Zn6S2Se3Te [Cm], -2.4% uniaxial strain along [010]
functional: PET-OMat-S (machine-learned potential)
strain-induced change in total energy: 3.279 meV/atom
uniaxial stress (tension positive): -1.908 GPa

CoNi3Si8 [No. 166], under biaxial strain of -0.5% in the (0001) plane
functional: GFN1-xTB (tight binding)
strain-induced change in total energy: 0.344 meV/atom
⟨σ∥⟩ (tension positive): -0.736 GPa

GaInSe2, isolated sheet, both in-plane lattice constants changed by +4%
functional: PBE+D3(BJ)
strain-induced change in total energy: 22.19 meV/atom
mean normal membrane stress (tension positive): 2.536 N/m

alpha-tin monoxide [No. 129], under biaxial strain of +2.4% in the (001) plane
functional: rev-vdW-DF2
strain-induced change in total energy: 9.548 meV/atom
⟨σ∥⟩ (tension positive): 3.604 GPa